compound; symmetry; method; WF [eV]
rhombohedral AgAs3 (10-17); No. 166; r2SCAN+rVV10; 4.49